ωB97X-D3(BJ) run on gaseous AlFI2⁺, doublet, cation of: fluorodiiodoaluminium finished: Al partial atomic charge (Hirshfeld) = 0.69 e, F partial atomic charge (Hirshfeld) = -0.24 e, per-atom I Hirshfeld charge = 0.27 e, spin population (Hirshfeld) of the aluminum atom = 0.01, spin population (Hirshfeld) of the fluorine atom = 0.00, spin population (Hirshfeld) of each iodine atom = 0.50
ωB97X-D3(BJ) run on gaseous AlH(OSiMe3)⁻, singlet, anion of: hydrido(trimethylsiloxo)aluminium finished: Al partial atomic charge (Hirshfeld) = -0.21 e, Hirshfeld charge of the monatomic H ligand on the Al center = -0.26 e, Hirshfeld charge on the trimethylsiloxo ligand = -0.53 e